Calculated properties

Compound, Symmetry, Case, Method, Result
CuBiW₂O₈, P1, -, DFT (PBEsol), maximum first-shell bond length around copper 1.826 Å
ε1-Cu3Ge, Pmmn, -1.5% uniaxial strain along [001], r2SCAN meta-GGA, maximum first-shell bond length around copper 2.654 Å; strain averaged over the two transverse directions 0.573 %
BaCuAs2, Cmcm, -0.5% biaxial strain in the (001) plane, r2SCAN meta-GGA, maximum first-shell bond length around copper 2.577 Å; (001) out-of-plane strain 0.393 %
CrCuTe₄, P2/m, under biaxial strain of +3% in the (100) plane, r2SCAN meta-GGA, maximum first-shell bond length around copper 2.599 Å; (100) out-of-plane strain -1.626 %